Computed values

formula & space group & system & method & remark & result \\
\hline
BN (boron nitride) & F$\bar{4}$3m & Ti replacing B at a full screw dislocation, Burgers vector 1/2⟨110⟩, line along ⟨110⟩, lowest core structure found, one defect per 10.2 Å of line & HSE06 on r2SCAN geometries & the same calculation in r2SCAN missed its lab check in Si & binding energy to the dislocation (positive if they attract, Fermi level 1.71 eV above the valence band) 2.32 eV; binding energy to the dislocation (positive if they attract, Fermi level 4.51 eV above the valence band) 2.62 eV \\
GaN & P63mc & Cu on Ga's site at the threading edge (a-type) dislocation, Burgers vector 1/3⟨11-20⟩, line along [0001], glide plane (1-100), core structure: 8 ring, one defect per 10.4 Å of line & dielectric-dependent r2SCAN hybrid on r2SCAN geometries & the same calculation in r2SCAN missed its lab check in Si; the clean core has a lower form, which was corrected for & binding energy to the dislocation (positive if they attract, charge -1) 1.45 eV \\
Si (elemental silicon) & Fd$\bar{3}$m & Tl replacing Si at a full screw dislocation, Burgers vector 1/2⟨110⟩, line along ⟨110⟩, core structure: glide set, reconstructed with a double period, one defect per 15.4 Å of line & DFT (r2SCAN) & this method missed its lab check & binding energy to the dislocation (positive if they attract, charge -1) 0.58 eV; binding energy to the dislocation (positive if they attract, charge 0) 0.83 eV \\
SiC (carborundum) & F$\bar{4}$3m & Ta_Si at the C core of the 30° Shockley partial dislocation, Burgers vector 1/6⟨112⟩, line along ⟨110⟩, glide plane (111), core structure: glide set, with its core atoms paired along the line, one defect per 12.3 Å of line & DFT (r2SCAN) & this method missed its lab check in Si & binding energy to the dislocation (positive if they attract, Fermi level 0.49 eV above the valence band) 0.93 eV; binding energy to the dislocation (positive if they attract, Fermi level 1.72 eV above the valence band) 1.83 eV \\